Calculated properties

## orthorhombic ordered MgS0.6Se0.4 (Immm)
CAM-B3LYP results
theoretical bandgap: 5.9 eV

## tetragonal FePd4 (I4/m)
r²SCAN+rVV10 results
electronic DOS in a window of about ±0.4 eV centered on the Fermi energy: 0.837 states/eV per atom
spin polarisation of the electronic states near the Fermi level: -50.06 %
max. atomic spin moment ms: 3.567 Bohr magnetons

## orthorhombic Mo2RhNi (110) (Pmmm), film 8.8 angstroms in thickness
r2SCAN meta-GGA results
surface energy: 2.6 J m-2

## hexagonal Zr6CuGe2 (P-62m)
PET-OMat-S (machine-learned potential) results
E_f: -0.5 eV per atom

## orthorhombic In2AlNP2 (Imm2)
r2SCAN meta-GGA results
E_f: -0.4 eV per atom

## tetragonal Zr2Cu2Si2AsP (P4mm)
HSE06 hybrid DFT results
electronic DOS in a window of about ±0.4 eV centered on the Fermi energy: 0.144 states/eV per atom

## tetragonal SrMg2InSn (100) (I4mm), film 4.7 angstroms in thickness
DFT (PBEsol) results
WF: 3.5 eV

## Ac2NOCl (P3m1), neutral N interstitial, 30-atom cell
GAM results
net spin magnetisation per cell: 1 Bohr magnetons
max. atomic spin moment ms: 0.295 Bohr magnetons

## trigonal CoNiCu2 (11-20) (P3m1), film 5.0 angstroms in thickness
HSE06 hybrid DFT results
theoretical bandgap: 0.0 eV

## tetragonal Mg4LaIr2 (001) (P4_2/mnm), film 10.0 angstroms in thickness
HSE06 hybrid DFT results
WF: 3.6 eV

## triclinic MgCd5S2Te4 (P1), Cd-site In (InCd) (site 4 of 5), 1 out of 10
HSE06 hybrid DFT results
theoretical max. energy gap near EF: 0.791 eV
theoretical energy gap between occupied and unoccupied states: 0.000 eV

## hexagonal Hf2CSi (11-20) (P6_3/mmc), film 8.1 angstroms in thickness
DFT-LDA results
remark: doubtful: it includes the strain energy of another functional's geometry
surface energy: 2.5 J m-2

## Cu5Se2O (P21/m), P substituting for Se, 1 in 8
DFT (PBEsol) results
a-axis lattice constant: 3.804 Å
unit-cell edge length b: 11.47 Å
unit cell dimension c: 6.079 Å
mean distance between the dopant and its 6 nearest neighbours: 2.328 Å
relative change in volume per atom: -1.400 %

## monoclinic TaNbSnO6 (Cm)
HSE06 hybrid DFT results
density: 6.039 g/cc
a-axis lattice constant: 9.953 Å
unit-cell edge length b: 3.839 Å
unit cell dimension c: 7.671 Å
angle β between the conventional lattice vectors a and c: 113.6 deg
mean bond length at the Ta site for 6-fold coordination: 1.998 Å

## SrCuBiS3 (P21/m), (010) surface, 3.9 Å film
SevenNet-l3i5 (machine-learned potential) results
surface energy: 0.4 J m-2

## rhombohedral AgCuNiSn (10-10) (R-3m), film 5.0 angstroms in thickness
DFT-LDA results
remark: doubtful: it includes the strain energy of another functional's geometry
surface energy: 1.3 J m-2

## hexagonal Fe5Si3 (P6_3/mcm), Si-site Ir (IrSi), 1 out of 12
r2SCAN meta-GGA results
remark: doubtful: the cells may differ in a second way, such as a distortion that only some of them made, so their differences needn't come from the stated change
a-axis lattice constant: 6.778 Å
unit cell dimension c: 4.660 Å
mean distance between the dopant and its 11 nearest neighbours: 2.549 Å
relative change in volume per atom: 2.761 %

## rhombohedral SrPdZnGa (R3m), Sr-site Hf (HfSr), 1 out of 8
DFT (PBEsol) results
electronic DOS in a window of about ±0.4 eV centered on the Fermi energy: 0.476 states/eV per atom

## orthorhombic Sn4As3S (Cmmm)
r2SCAN meta-GGA results
mean atomic volume: 24 Å³/atom

## cubic Fr3IrF6 (Fm-3m), neutral native Ir interstitial (Ir_{i}), supercell size: 30 atoms
DFT (PBEsol) results
net spin magnetisation per cell: 0.997 Bohr magnetons

## rhombohedral Mg3Pd4Sb (R-3m), neutral Mg monovacancy (VMg) (14-fold site), 32-atom supercell, referenced to the pure elements
r2SCAN meta-GGA results
defect formation energy: 2.0 eV

## tetragonal CsTcO4 (001), film 3.5 angstroms in thickness
HSE06 hybrid DFT results
remark: doubtful
surface energy: 0.1 J m-2

## NaSrRhF6 (P312), neutral F vacancy, 27-atom cell
DD-r²SCANH results
theoretical max. energy gap near EF: 7.082 eV
theoretical energy gap between occupied and unoccupied states: 7.082 eV
net spin magnetisation per cell: 1 Bohr magnetons
max. atomic spin moment ms: 0.711 Bohr magnetons

## tetragonal V5B2Ge (I4/mcm), neutral native B interstitial (B_{i}), supercell size: 32 atoms
r2SCAN meta-GGA results
electronic DOS in a window of about ±0.4 eV centered on the Fermi energy: 0.395 states/eV per atom

## monoclinic ordered CdSe0.375Te0.625 (Cm), Cd-site Zn (ZnCd) (site 5 of 5), 1 out of 16
r2SCAN meta-GGA results
theoretical max. energy gap near EF: 1.014 eV
theoretical energy gap between occupied and unoccupied states: 1.014 eV

## orthorhombic CoGeTe (Pbca), neutral Te on the Ge site (TeGe), supercell size: 24 atoms
DFT (PBEsol) results
remark: doubtful
net spin magnetisation per cell: 0.373 Bohr magnetons
max. atomic spin moment ms: 0.094 Bohr magnetons

## Pd8Te, (110) film, about 12 Å thick, with Ni for the outermost Pd
HSE06 hybrid DFT results
remark: doubtful
WF: 4.1 eV

## hexagonal PbS (11-20) (P6_3/mmc), film 12.2 angstroms in thickness
HSE06 hybrid DFT results
CBM depth below vacuum: 3.5 eV
expt.: PbS (Fm-3m): electron affinity 4.6 eV (300 K)

## ordered Mg0.25Zn0.75Te, (11-20)-cut slab, ≈11 Å thick, Te → S substitution at the outermost Te sites
HISS results
E_vac − E_VBM: 6.1 eV

## tetragonal YNb2Ru3 (P4/mmm), neutral Ru on the Nb site (RuNb), 24-atom supercell, referenced to the pure elements
DFT (PBEsol) results
defect formation energy: 1.6 eV

## tetragonal TiTaCu (100) (P4/nmm), film 4.8 angstroms in thickness
HSEsol results
WF: 3.7 eV

## monoclinic Mn2Al3Si2 (010) (Cm), film 6.0 angstroms in thickness
r2SCAN meta-GGA results
remark: doubtful
surface energy: 1.4 J m-2